DFT results

formula	space group	experiment	method	result
V₂O₂F₃	Cc, monoclinic	-	r2SCAN+U	electron density of states mass 12 m_e; effective density of conduction states at 300 K 9.9e+20 per cm³; distance to the next conduction band of its spin 0.09 eV; hole mass 7.9 m_e; hole density of states mass 12 m_e; effective density of valence states at 300 K 1e+21 per cm³
La2Pd4InGa	P-3m1	-	r²SCAN	wavelength (dip in reflectance) 530 nm; reflectance (dip in reflectance) 35 %
Sc₄AuSnC₂	P-6m2, hexagonal	-	r²SCAN	formation energy -0.75 eV per atom
Ba2Nb2O7	Cmc21	-	HSE	calculated band gap 4.26 eV
Cu₃SnF₈	C222, orthorhombic	-	r²SCAN	states at Fermi level with spin-orbit coupling 0.53 per eV per atom
Hf₅TaC₄	C2/m, monoclinic	-	r²SCAN	absorption of a small sphere in water (400 to 700 nm) 17 μm²/μm³; absorption of a small sphere in water (700 to 1350 nm) 6.4 μm²/μm³
BaSrYNbO₆	P-1, triclinic	-	HSE	calculated least direct gap 4.75 eV; calculated band gap with spin-orbit coupling 4.72 eV
CeCuS₂	P2₁/c, monoclinic	-	r²SCAN	net magnetic moment 0.25 μB per atom
Na₃TlO₂	Pnma, orthorhombic	-	r²SCAN	energy above hull 0.0 meV/atom; cohesive energy 3.08 eV/atom; density 4.97 g/cm³; formation energy with spin-orbit coupling -1.240 eV/atom
Mg₃NiGa₃	C2/m, monoclinic	-	r²SCAN	bulk modulus 67 GPa
B1 PbSe	-	formation enthalpy = -103 kJ/mol (cubic)	r2SCAN+rVV10	formation energy -0.67 eV per atom
C₆H₅O₃N	P2₁/m, monoclinic	-	r2SCAN+rVV10 shifted to the HSE06 gap	refractive index at 589 nm (along b) 1.49; refractive index at 589 nm (along c) 1.97; refractive index at 589 nm (perpendicular to the bc plane) 2.09